Calculations on the gas-phase ion-pair formation e⁻ + Bi(NMe2)2 → Bi(NMe2)⁺ + NMe2⁻ + e⁻ with PBE0-D3(BJ)//ωB97X-D3(BJ) (remark: not checked against measurements) yield a thermodynamic threshold energy at 0 K of 7.82 eV.
With PBE0-D3(BJ)//ωB97X-D3(BJ), we obtain for electron attachment to an isolated HC$_{3}$N molecule with dissociation into neutral C$_{2}$H and the CN⁻ anion (parent molecule: cyanoacetylene) (remark: not checked against measurements) a thermodynamic threshold energy at 0 K of 2.93 eV.